compound  system  theory  remark  result
TiCl4 adsorbed on fluorinated α-Al2O3(0001), with 15.3 bridging F per nm²  coverage 0.73 per nm², intact  r2SCAN+rVV10  -  minimum nonbonded Cl(ads)···F(surf) distance 3.24 Å; largest Δd(Ti-Cl) on adsorption 0.001 Å
SiCl4 on the fluorinated rutile GeO2(110) surface carrying 5.6 terminal and 5.6 bridging F atoms per nm²  coverage 0.93 per nm², intact  r2SCAN+rVV10  -  minimum nonbonded Cl(ads)···F(surf) distance 3.18 Å; largest Δd(Si-Cl) on adsorption 0.006 Å
atomic Cl adsorbed on fluorinated rutile SnO2(110), with 4.7 terminal F and 4.7 bridging F per nm²  coverage 0.78 per nm²  r2SCAN+rVV10  -  minimum nonbonded Cl(ads)···F(surf) distance 2.68 Å
Cl2 on the 2×1 reconstructed Si(100) surface terminated by one F per dimer atom  coverage 0.85 per nm², intact  r2SCAN+rVV10  at best metastable, as a reacted form is lower in r2SCAN+rVV10  minimum nonbonded Cl(ads)···F(surf) distance 3.12 Å; largest change in d(Cl–Cl) from the free to the adsorbed molecule -0.001 Å